DFT results

formula & system & method & result \\
\hline
cluster of 4 Re atoms on the bare NiAl(110) surface & lowest-energy 2D structure, lying flat & r²SCAN+rVV10 & minimum Re-Re interatomic distance in the cluster 2.35 Å; min. distance to a surface nickel atom 2.44 Å; sum of the Bader charges of the cluster atoms -1.92 e; cluster net spin magnetic moment from Hirshfeld analysis 0.6 μ_B; cluster adhesion energy referenced to the unrelaxed gas-phase cluster in its supported shape (positive means bound) 11.63 eV \\
cluster of 3 Re atoms on the bare TiC(100) surface & lowest-energy 2D structure, lying flat & r²SCAN+rVV10 & minimum Re-Re interatomic distance in the cluster 2.30 Å; min. distance to a surface carbon atom 1.91 Å; sum of the Bader charges of the cluster atoms 0.30 e; cluster net spin magnetic moment from Hirshfeld analysis 1.0 μ_B; cluster adhesion energy referenced to the unrelaxed gas-phase cluster in its supported shape (positive means bound) 9.82 eV \\